Simulation summary

Within LDA on r2SCAN+rVV10 geometries, a (001)-oriented polar orthorhombic Hf0.5Zr0.5O2 film (space group Pca2_1) between two short-circuited RuAl(110) electrodes (8 cation planes thick, ordered alloy, CsCl-type RuAl strained to fit the film, abrupt single-domain model, polarization counted from cubic fluorite, with 1/2 N added for each outermost cation at its top interface, at the top electrode) (remark: the same calculation in r2SCAN+rVV10 missed its lab check; includes any change in the interface's bonding) is found to have a Φn(P away from electrode) − Φn(P toward electrode) of 0.32 eV. a zero-bias junction of FE Hf0.5Zr0.5O2(001) (Pca2_1) with Ti-terminated TiN(111) on both sides (8 cation planes thick, ordered alloy, rock-salt TiN strained to fit the film, single domain, polarization counted from cubic fluorite, with Ga in place of all the outermost cations and 1/2 O removed for each outermost cation at its top interface, at the top electrode) was studied in r2SCAN+rVV10 (remark: this method missed its lab check; an interface reacted; includes any change in the interface's bonding), where its Φn(P away from electrode) − Φn(P toward electrode) equals 0.55 eV and its effective screening length equals 0.053 Å.